Calculated properties

## C10H6Tl2F4N4 [C2/m]
HSE06+D3(BJ) results
calculated smallest direct gap: 2.975 eV

## neptunium disilicide [C2/c], +1.5% biaxial strain in the (001) plane
DFT (PBEsol) results
longest distance from Np to its first shell of neighbours: 3.048 Å
strain normal to the (001) plane: -1.153 %